Calculated properties

formula & symmetry & case & theory & remark & result \\
\hline
Ni(iPr-amd)2* → Ni(CH$_{3}$CH(CH$_{3}$)NC(CH$_{3}$)NC(CH$_{3}$)CH$_{3}$)(iPr-amd)* + H* on Al/Ni-terminated NiAl(110) at a CH$_{3}$ precoverage of 2.4 nm⁻² & - & 1.64 nm² cell, iPr-amd: N,N'-diisopropylacetamidinate & harmonic transition-state theory on RPBE//rev-vdW-DF2 & the barrier may be far too high, as the path may not begin at the reactant's lowest pose; the surface itself rearranges; any barrier to entering the layer is left out; may be too fast, as any rise to the separated fragments isn't counted & log10(s$_{r}$) at 300 °C, with s$_{r}$ the reactive sticking coefficient without blocking by the layer -24.5 \\
zincblende InP & F$\bar{4}$3m, No. 216 & C$_{P}$-P$_{In}$ complex, charge +1, C3v symmetry, local vibrational mode: the highest of 8 found about its light atoms, mainly a stretch of P-C & r²SCAN & further local modes may be missing & harmonic wavenumber 660 1/cm; harmonic frequency calculated in the 64-atom host supercell with one k-point 663 1/cm; harmonic frequency with ¹³C substituted for ¹²C at the defect C atom 639 1/cm \\
dehydrated amorphous SiO$_{2}$ surface exposing strained silicon atoms and bearing 1.4 free OH groups per square nanometer & - & Co atom (bonded to 7 C, and to Si of the surface) of intact adsorbed CoCp(CO)2, adsorption density 0.69 nm⁻² & r2SCAN on r2SCAN+rVV10 geometries & one small patch, and a learned potential made the glass; the surface is metastable, as it has a lower form; at best metastable, as a reacted form is lower & Bader charge on Co in the ground state 0.47 e; Q$_{Bader}$ of Co (final state, incl. core-hole charge) 0.39 e; ΔN$_{Bader}$ of the adsorbate (core-hole state minus ground state, overestimates charge transfer) 0.23 \\
In-Ga-Zn oxide (amorphous, 4:1:1 metal atomic ratio) & - & In atom (with a share of the trapped electrons; neighbours O at 2.05, 2.18 and 2.24 Å; nearest metal In at 2.69 Å; 2.12 Å from the defect) at an O vacancy holding one H (charge -1; as H on metal; the missing O was bonded to 4 In; nearest metals In at 1.8 Å, In at 2.1 Å, In at 2.5 Å, In at 2.5 Å and Ga at 3.4 Å) & HSE06 ΔSCF on r2SCAN geometries & not checked against measurements; a learned potential made the glass; it may ionize in a larger cell; metals trap two of the electrons, and in HSE06 such forms are almost never as stable as charge +1; without the cell's charged background, about 0.2 eV higher per unit of positive charge & XPS chemical shift ΔE$_{b}$ of the In 3d level relative to its mean in the defect-free film -0.19 eV \\
isolated Ni_ad on Ta(110) (biaxial tension, ε = 3%) & - & - & transition-state theory on PBEsol with r2SCAN+rVV10's prefactor & not checked against measurements & k$_{hop}$ per path along the easiest direction (T = 25 °C) 850 s⁻¹; k$_{hop}$ per path along the easiest direction (T = 100 °C) 62000 s⁻¹; k$_{hop}$ per path along the easiest direction (T = 250 °C) 8.3e+06 s⁻¹; k$_{hop}$ per path along the easiest direction (T = 400 °C) 1.3e+08 s⁻¹ \\
NbN & P$\bar{6}$m2, No. 187 & chlorine trapped by the niobium vacancy & RPBE on rescaled r2SCAN geometries & not checked against measurements; the small cell strains the interstitial, raising its energy & log10 of the vacancy concentration per host atom required to trap 50% of the Cl at 100 °C -61.9; log10 of the vacancy concentration per host atom required to trap 50% of the Cl at 400 °C -34.5; log10 of the vacancy concentration per host atom required to trap 50% of the Cl at 800 °C -21.8 \\
amorphous Si3N4 with 4.3 F and 4.3 NH per nm² & - & etch step (*N)2SiF2 + Cl(g) → (*N)SiClF2 + *N• (Cl• breaking the Si-N back bond, from the Si side; once the site has reacted with 1 HF), at a site where one Si atom starts bonded to F at 1.58, F at 1.58, N at 1.73, N at 1.74 Å, 1.16 nm² cell & r2SCAN+rVV10 & its edge-sharing tetrahedra may be unusually reactive; one patch of a glass that a learned potential made; one site of one small amorphous model; the product is barely a minimum; the surface is metastable, as it has a lower form; without the halogen atom's spin-orbit coupling & zero-point energy correction to the reaction energy, from separated reactants to product 0.00 eV \\
HCOO adsorbed on Ir(111) precovered with 2.9 PF3 per nm² & - & 1.03 nm² cell & r2SCAN+rVV10//rev-vdW-DF2 & the same calculation in rev-vdW-DF2 missed its lab check on clean surfaces & E$_{form}$ (ref. H$_{2}$O(g), CH$_{4}$(g), H$_{2}$(g)) 1.15 eV; ΔE$_{ads}$ relative to the clean surface (positive = weaker adsorption) 0.02 eV \\
COH* → CO* + H* on Pt(111) & - & - & harmonic transition-state theory on RPBE//rev-vdW-DF2 & - & lg(k$_{fwd}$/s⁻¹) at 200 °C 3.6; lg(k$_{fwd}$/s⁻¹) at 300 °C 5.2; lg(k$_{fwd}$/s⁻¹) at 400 °C 6.4; log10 k$_{b}$ (s⁻¹ per site, unit coverages) at 300 °C -0.4 \\
a-In-Ga-O (cation ratio In:Ga = 1:5) & - & O atom (bonded to 1 In and 2 Ga; 3.87 Å from the defect) at an O vacancy (charge 0; the missing O was bonded to 3 Ga; nearest metals Ga at 1.4 Å, Ga at 1.6 Å, Ga at 2.8 Å, Ga at 3.2 Å and Ga at 3.4 Å) & HSE06 on r2SCAN geometries & such values missed their lab check; a learned potential made the glass; the sign means little, as η is near 1 & nuclear quadrupole coupling constant C_Q of ¹⁷O 4.28 MHz \\
overall reaction TiI4(g) + 4 SiH3Cl(g) = TiSi2(s) + 2 SiCl2(g) + 6 H2(g) + 2 I2(g) & - & - & ωB97M-V with measured sublimation enthalpies and rev-vdW-DF2's formation energy of the solid & this method missed its lab check & ΔH$_{rxn}$(298 K) 4.20 eV \\
a single Cr adatom on bare TaC(100) & - & - & r2SCAN+rVV10 & this method missed its lab check on metal adatoms & adsorption energy relative to the free atom (negative = bound) -1.890 eV \\
amorphous Ga-Zn oxide (Ga:Zn = 1:2) & - & Zn atom (with a share of the trapped electrons; neighbours O at 2.03, 2.16 and 2.42 Å; nearest metal Zn at 2.44 Å; 2.08 Å from the defect) at an O vacancy holding one H (charge -1; as H on metal; the missing O was bonded to 1 Ga and 3 Zn; nearest metals Ga at 1.8 Å, Zn at 2.1 Å, Zn at 2.2 Å, Zn at 2.8 Å and Zn at 3.2 Å) & LAK ΔSCF on r2SCAN geometries & not checked against measurements; a learned potential made the glass; metals trap two of the electrons, and in HSE06 such forms are almost never as stable as charge +1; without the cell's charged background, about 0.2 eV higher per unit of positive charge & XPS chemical shift ΔE$_{b}$ of the Zn 2p level relative to its mean in the defect-free film 0.51 eV \\
reaction Si$_{2}$Cl$_{6}$* → SiCl$_{2}$SiCl$_{3}$* + Cl* on Si-terminated TaSi$_{2}$(10$\bar{1}$2) precovered with 2.6 N(CH$_{3}$)$_{2}$ per nm² & - & A = 1.53 nm² & r2SCAN+rVV10//rev-vdW-DF2 & the same calculation in rev-vdW-DF2 missed its lab check on clean surfaces' barriers & E$_{TS}$ − E$_{IS}$, with the adsorbed reactant as initial state 1.32 eV; transition-state level on the energy profile, with the gas-phase reactant as zero 0.64 eV; E$_{TS}$(covered) − E$_{TS}$(clean), both relative to the gas phase 0.76 eV \\
a-In-Zn-O (cation ratio In:Zn = 1:3) & - & Zn atom (neighbours O at 1.98, 2.00 and 2.03 Å; H at 1.59 Å; nearest metal Zn at 2.92 Å; 1.59 Å from the defect) at an O vacancy holding one H (charge -1; as H on metal; the missing O was bonded to 1 In and 3 Zn; nearest metals In at 1.7 Å, Zn at 1.9 Å, Zn at 2.0 Å, Zn at 2.2 Å and Zn at 3.1 Å) & HSE06 on r2SCAN geometries & such values missed their lab check; a learned potential made the glass; it may ionize in a larger cell; metals trap two of the electrons, and in HSE06 such forms are almost never as stable as charge +1; the sign means little, as η is near 1 & ⁶⁷Zn quadrupole coupling constant (C_Q) 16.8 MHz; quadrupolar asymmetry parameter η$_{Q}$ 0.97 \\
monoclinic ZrO$_{2}$ & - & Mg$_{Zr}$-V$_{O}$ complex, charge -1, spin 1/2, on the O site with 3 Zr at a mean 2.09 Å, about C1 symmetry, nucleus: O with 4 Zr at 2.12 to 2.27 Å, 4.95 Å from the atom with the most spin & r2SCAN on HSE06 geometries & the sign means little, as η is near 1 & electric quadrupole interaction constant eQV_zz/h of O-17 -0.70 MHz \\
normal Si-O bond close to the Si(001)/HfO$_{2}$ interface & - & 0.1 Å into the Si from interface 2, the lower (001) face of Si against HfO2, total charge 0, reaction: Si-O + H2 → Si-H + H-O & RPBE & one path at one site in one model; the products have a lower arrangement; not checked against measurements & ΔE$_{FS}$ vs. neutral site + H$_{2}$(g) 2.24 eV \\
gaseous Ru(CO)4(PF3) & - & name: tetracarbonyl(trifluorophosphine)ruthenium & binary-encounter-Bethe (BEB) theory on G0W0 levels//ωB97X-D3(BJ) & not checked against measurements & total electron ionization cross section at 70 eV 22.3 Å²; total electron ionization cross section at 100 eV 23.0 Å²; total electron ionization cross section at 200 eV 19.9 Å²; total electron ionization cross section at 500 eV 12.6 Å²; total electron ionization cross section at 1000 eV 7.86 Å² \\
fluorinated α-Al$_{2}$O$_{3}$ (0001) surface with an F coverage of 10.2 nm⁻² & - & ligand transfer F* + Al(C2H5)3 → C2H5* + AlF(C2H5)2, which hands C2H5 to a top Al atom (originally bonded to 2 O and 2 F), cell area 1.37 nm² & transition-state theory on ωB97M-V//r2SCAN+rVV10 & r2SCAN+rVV10 missed its lab check on barriers; a higher saddle may lie on the way; the products lie above the transition state; the starting site has a lower form & log10 of the rate constant (s⁻¹) from the adsorbed state at 150 °C 11.9; log10 of the rate constant (s⁻¹) from the adsorbed state at 250 °C 12.1 \\
(2×1)-reconstructed Si(100) surface with each dimer atom capped by a single F & - & etch step (*Si)2(*SiF)SiF + F(g) → (*Si)2SiF2 + *SiF• (F• breaking the Si-Si dimer bond; biaxially strained by -2%), in-plane cell area of 1.14 nm² & rev-vdW-DF2//r2SCAN+rVV10 & not checked against measurements & reaction energy from separated reactants to product -4.06 eV \\
gas-phase proton-transfer reaction BCl$_{3}$ + HBr → BBrCl$_{2}$ + HCl & - & - & ωB97X-D3(BJ) & - & activation entropy at 298 K and 1 bar relative to the separated reactants on the singlet surface -134.9 J/(mol K); change in zero-point energy on going from the free reactants to the singlet transition state -3.6 kJ mol⁻¹ \\
Ga vacancy near the interface between Al$_{2}$SiO$_{5}$ and GaN(0001) & - & 6.1 Å into GaN from interface 1, Ga-polarity (0001) face of GaN touching Al$_{2}$SiO$_{5}$, 4 bonds to N & HSE & one site in one model; this method missed its lab check & effective correlation energy U for defect charge q = -1 0.43 eV; effective correlation energy U for defect charge q = -2 0.42 eV \\
aqueous H$_{2}$O$_{2}$/H$_{3}$O⁺ oxidation of the Ga-P bond in the GaP model cluster Ga(OH)$_{2}$(H$_{2}$O)-PH$_{2}$ & - & microsolvated by 3 additional waters, 1 M etchant with its components preassociated, oxidation via a stepwise route & LC-ωPBE-D3(BJ)/SMD//B3LYP-D4 & this method missed its lab check; the metal has fewer neighbors than in many solids, so may react far more easily than its film; the metal may hold too few waters; ωB97M-V's barriers on metals are below measured ones & log₁₀(k$_{TST}$/s⁻¹) per bond (25 °C, [preassociated etchant] = 1 M) -7.7 \\
V_N near the interfaces of Si$_{3}$N$_{4}$ on polar-terminated Al$_{0.25}$Ga$_{0.75}$N & - & IF 1, metal-face (0001) Al$_{0.25}$Ga$_{0.75}$N against Si$_{3}$N$_{4}$, depth 3.9 Å in Al$_{0.25}$Ga$_{0.75}$N, NN: 4 Ga & HSE & one site in one model & integrated spin density in charge state -1 0.00 μ_B; shortest Ga-Ga distance across the vacancy in charge state -1 2.64 Å \\
Hf$_{0.5}$Zr$_{0.5}$O$_{2}$ (polar orthorhombic, Pca2_1) co-doped with Al on 6.25% and Ti on 3.12% of cation sites, with charge-compensating vacancies on 1.56% of the O sublattice & - & zero stress, single Zr$_{15}$Hf$_{14}$Al$_{2}$TiO$_{63}$ SQS, homogeneous polarization switching via Pbcm, O ions crossing the cation planes & DFT-LDA & the same calculation in r2SCAN+rVV10 missed its lab check; real films switch at far lower fields & E$_{c}$,int from the path's maximum slope, forward direction 17.1 MV/cm; backward intrinsic coercive field (maximum-slope estimate from the switching path) 15.6 MV/cm \\
MgAl$_{2}$O$_{4}$ spinel & Fd$\bar{3}$m, No. 227 & Au$_{i}$ & G0W0 from r2SCAN + r2SCAN relaxation energies & a lower state may be missing; spin-orbit coupling matters here, and is left out; less sure for a partly filled d or f shell; an unsure finite-size correction; the carriers may be the host's own; a charge may not be stable; the host's gap may be too narrow; not converged with the cell's size; not checked against measurements & (4+/3+) CTL above the VBM 0.54 eV \\
a-Ga-Zn-O (cation ratio Ga:Zn = 5:1) & - & metal atom (of those within 4 Å) whose 1s level changes most at interstitial H (charge +1) & HSE06 on r2SCAN geometries & such values missed their lab check; a learned potential made the glass; some sites include a lasting rearrangement of the glass & mean absolute value of the quadrupole coupling C_Q of ⁷¹Ga at the 5 sites bonded to 5 O atoms 18.1 MHz \\
Y-doped polar orthorhombic HfO$_{2}$ (Pca2₁) with Y on 12.5% of cation sites, compensating vacancies on 3.12% of O sites, and the dopants filling adjacent cation planes normal to b in turn & - & Hf$_{28}$Y$_{4}$O$_{62}$ periodic cell, no epitaxial constraint, relaxed lattice & r2SCAN+rVV10 & - & average clamped static dielectric constant 21.7; ε$_{11}$^S (static, a = long axis) 19.3; ε$_{22}$^S (static) 22.0; low-frequency dielectric constant along [001], the polar axis, at constant strain 24.0 \\
wurtzite ZnS with Cd on 33.3% of the cation sites & - & stress-free, one quasi-random Zn32Cd16S48 cell & HSE & not checked against measurements & ε$_{11}$^S (static, ⊥ c) 8.37; static relative permittivity ε$_{r}$ along c at constant strain 8.91; optical dielectric constant normal to the c-axis 5.10; electronic dielectric constant along [0001] 5.19 \\
H at an interstitial site in amorphous In-Ga-Zn oxide (In:Ga:Zn = 1:1:4 at. ratio) & - & - & r2SCAN + transition-state theory & a learned potential made the glass; the activation energy is too high, to judge by measurements & standard deviation over samples of the activation energy of the defect's diffusivity at charge +1, 100 to 400 °C 0.12 eV \\
initially bare cubic TaN(100), then modified (added O: 2.6 per nm²) & - & recoil ejection of O from the surface, kick along the outward normal to the O atom, which has 1 O-Ta bond to the surface and is outermost, 0.77 nm² cell at 0 K & r²SCAN & - & interatomic distance in the O–Ta bond to the surface before momentum transfer 1.72 Å; Bader partial charge on the recoil oxygen atom before it is kicked -0.92 e; mean partial charge from Bader analysis on the tantalum attached to it before momentum transfer 2.42 e \\
In-Ga-Zn oxide (amorphous, 1:4:1 metal atomic ratio) & - & O atom (bonded to 3 Ga at 1.85 to 1.88 Å), defect-free, melt-quenched sample 4 & HSE06 on r2SCAN geometries & such values missed their lab check; a learned potential made the glass & nuclear quadrupole coupling constant C_Q of ¹⁷O 5.98 MHz \\